First-principles data

## PbCd7Be8O16 (space group I-4)
r2SCANh results
mean atomic volume: 10.5 Å³/atom